| crystal | space group | functional | computed bandgap energy [eV] |
|---|---|---|---|
| K3Na3SnBr8 | R-3m | DFT-HSE06 | 3.8 |
| RhRuV2 | Amm2 | DFT-r2SCAN | 0.0 |
| Ce2C2Cl | C2/c | DFT-HSE06 | 0.0 |
| AgBi2VO6 | R3 | DFT-HSE06 | 2.7 |
| In2Tl3LiI6 | C2/m | r2SCAN+rVV10 | 1.9 |
| InCaSb | Cmcm | DFT-HSE06 | 0.0 |
| CuAgSbS4 | Imma | DFT-HSE06 | 0.2 |
| C9H7N7 | Pc | r2SCAN+rVV10 | 3.5 |
| RuHCl5 | C2/c | r2SCAN+rVV10 | 0.8 |
| C36H24N6O8S4Zn2 | P-1 | r2SCAN+rVV10 | 3.1 |
| GaPt4La2As3 | P-4m2 | DFT-r2SCAN | 0.0 |
| ThTl3Cl7 | Cm | DFT-HSE06 | 4.8 |